Calculated properties

1. CdIn2S4 (space group I-42m), on the lattice of CdIn2Se4: DFT-HSE06 calculated smallest valence-to-conduction band gap at the same k-point 2.193 eV; vs experimental value: unstrained CdIn2S4 (phase not stated): smallest direct gap = 2.65 eV (77 K, photovoltaic effect)
2. Ag<sub>2</sub>LaSrAs<sub>2</sub> (space group P-3m1, trigonal): PET-OMat-S (machine-learned potential) E<sub>f</sub> -0.79 eV per atom
3. ZnAuPt (space group I4mm, tetragonal): PET-OMat-S (machine-learned potential) C<sub>44</sub> 50.17 GPa, Poisson's ratio ν<sub>H</sub> in the Hill approximation 0.387, aggregate compressional wave velocity V<sub>P</sub> 3.521 km s⁻¹, transverse sound velocity v<sub>t</sub> of the polycrystalline aggregate 1.511 km s⁻¹, elastic Debye temperature θ<sub>D</sub> 202.6 K
4. epsilon-titanium(II) oxide, +3% isotropic strain within the (0001) plane: DFT (LDA) near-Fermi-level density of states (DOS, window half-width ≈ 0.2 eV) 0.164 states/eV per atom
5. La<sub>2</sub>OSeF<sub>2</sub> (space group R-3m, rhombohedral): DFT-PBEsol mean atomic volume 18.0 Å3/atom
6. zinc-blende indium mononitride, +1.6% isotropic strain within the (001) plane: DFT-r2SCAN strain energy E<sub>s</sub> 3.038 meV per atom, ⟨σ<sub>∥</sub>⟩ (tension positive) 2.026 GPa
7. WV<sub>6</sub>O<sub>12</sub> (space group R-3, rhombohedral): DFT (LDA) near-Fermi-level density of states (DOS, window half-width ≈ 0.4 eV) 0.624 states/eV per atom, spin polarisation of the electronic states near the Fermi level 87.20 %, largest on-site spin moment 1.805 Bohr magnetons
8. Ti2IClBr4 (space group Pm): DFT (LDA) (remark: doubtful: the gap is so narrow that the bands may be crossed or inverted) calculated smallest valence-to-conduction band gap at the same k-point 0.069 eV
9. CsOsF<sub>6</sub> (caesium hexafluoroosmate(V)) (space group R-3m, rhombohedral), shear strain of +3.6% between the [1-100] and [11-20] directions: r2SCAN+D3(BJ) largest on-site spin moment 1.669 Bohr magnetons, strain energy E<sub>s</sub> 0.836 meV per atom, shearing stress (τ) 0.413 GPa
10. Ti2CoIr2CuGa2 (space group P-4m2): MACE-MPA-0 (machine-learned potential) G<sub>VRH</sub> 40.21 GPa, Young's modulus E in the Hill approximation 112.9 GPa, C<sub>11</sub> 296.8 GPa, C<sub>12</sub> 106.9 GPa, C<sub>13</sub> 188.5 GPa, C<sub>33</sub> 210.5 GPa
11. Y2CS (space group R3m), -2.25% biaxial strain in the (11-20) plane: MS1 calculated smallest valence-to-conduction band gap at the same k-point 0.614 eV
12. BiLu<sub>2</sub>PO<sub>6</sub> (space group R3m, rhombohedral): DFT-HSE06 calculated smallest valence-to-conduction band gap at the same k-point 4.150 eV